Calculated properties

Calculations on CuAgSb2S4 (space group Pmc21, #26) with r²SCAN+D4 yield a shear modulus G of 14 GPa and a Young's modulus E of 38 GPa.

Calculations on GdK3Br6 (space group P21/c, #14) with PBEsol, at the ground state's structure yield an estimated depth of the Ce³⁺ 5d level below the conduction band edge of 1.21 eV.

Calculations on InRb7Te4 (space group R-3m, #166) with G0W0@r²SCAN yield a theoretical G₀W₀ quasiparticle band gap of 2.96 eV.

Calculations on YAGG (Al2Ga3Y3O12) with r²SCAN yield a formation energy per atom of -3.13 eV/atom.

With r²SCAN+U+rVV10, we obtain for TiCu3O4 (space group P2/m, #10) a shear modulus G of 42 GPa and a Young's modulus E of 115 GPa.

Calculations on AgBeAuO4 (space group Cmme) with r²SCAN+rVV10 yield a magnetic moment of 0.00 μ_B/atom.

Calculations on the (131) surface of RbBa2AgHg2Se2S2F2 (space group C2/m) with r²SCAN yield a specific surface energy of 0.34 J/m2.

Calculations on Ti2CrB6 (space group P6/mmm) with r²SCAN yield a theoretical density of 4.73 g/cm3, an energy above the convex hull of competing phases of 12 meV atom⁻¹, a cohesive energy per atom of 6.39 eV/atom and a density of states at the Fermi energy of 0.18 per eV per atom.

Calculations on Pd9Ac8Se12 (space group I-42d, #122) with r²SCAN yield a shear modulus G of 26 GPa and a Young's modulus E of 69 GPa.

With r²SCAN, we obtain for a (20-21)-oriented Cu3Ba2Si surface (space group P6/mmm, #191) a specific surface energy of 0.58 J/m2.

With a fit to the RPA's screening (on r²SCAN's bands), we obtain for Tl3AgI4 (space group Pmmn) a screening parameter of 1.15 Å⁻¹.

Calculations on the F_i defect in monoclinic Ti3Bi4O12 with r²SCAN, against HSE06's band edges yield an E_C − E_D of 2.58 eV, an ionisation energy of the defect's deepest level with respect to the closer band edge of 1.25 eV and an acceptor level above the VBM of 1.25 eV.

With r²SCAN with independent particles and HSE06's gap, at long wavelengths, we obtain for LiBaAl3N4 (space group P42/m) (gap: HSE06, wavelength: 589, thickness: 500) an index of refraction n(λ → ∞) at the independent-particle level of 2.16 and a static birefringence Δn (IPA) of 0.053.

With r²SCAN, we obtain for Zr2Hf2MgLi6N8 (space group R-3m, #166) a theoretical density of 6.10 g/cm3, an energy above the convex hull of competing phases of 8 meV atom⁻¹ and a cohesive energy per atom of 5.28 eV/atom.

Calculations on a (110)-oriented AlCoFeSi surface (space group F-43m, #216) with PET-MAD, on structures that it relaxed and DFT didn't (remark: on (110), with the saddle 0.02 eV below the gas) yield an E_a(H2O(g) dissociative adsorption, MLIP//MLIP) of 0.00 eV.

Calculations on AlZn2CuZrHf (space group Cm, #8) with r²SCAN yield a theoretical density of 8.40 g/cm3, an energy above the convex hull of competing phases of 35 meV atom⁻¹, a cohesive energy per atom of 4.12 eV/atom and a density of states at the Fermi energy of 0.51 per eV per atom.

Calculations on a (110)-oriented orthorhombic SnZnN2 surface (space group Pna21, #33) with r²SCAN (remark: may be polar) yield a specific surface energy of 1.60 J/m2.

Calculations on rock-salt CaO (space group Fm-3m) with HSEsol yield a theoretical E_g^dir of 5.63 eV, a theoretical density of 3.47 g/cm3 and an energy above the convex hull of competing phases of -942 meV atom⁻¹. Measurements on it find a smallest direct gap of 6.88 eV (NaCl type, single crystal, 2 K, direct gap at X point) and a density of 3.346 g/cm³ (lime, single crystal, 298 K).

Calculations on Mo3Bi2O12 (space group P21/c, #14) with r²SCAN yield a shear modulus G of 29 GPa and a Young's modulus E of 73 GPa.

Calculations on Hf3Zr3Os4Hg3 (space group I4mm) with r²SCAN yield a cell volume per atom of 18.9 Å³ per atom.

With r²SCAN, we obtain for a (041)-oriented MgCu3LiSi2S7 surface (space group Cc, #9) (remark: may be polar) a specific surface energy of 0.49 J/m2.

Calculations on Fe2Mn8V9 (space group R-3m, #166) with r²SCAN yield a shear modulus G of 94 GPa and a Young's modulus E of 217 GPa.

With HSE06, we obtain for HgCu2O4 (space group I41/a, #88) a theoretical E_g^dir of 1.61 eV.

With RPBE, we obtain for the (001) surface of YTh2GeSi4 (space group Fdd2) a RPBE adsorption energy of N of -0.76 eV.